compound, space group, case, functional, remark, theoretical largest eigenvalue gap in the neighborhood of the Fermi level [eV]
NaNpCO5, "Pmn21, #31", "neutral vacant O site (site 3 of 4), 32-atom cell", hybrid DFT (HSE06), doubtful, 2.001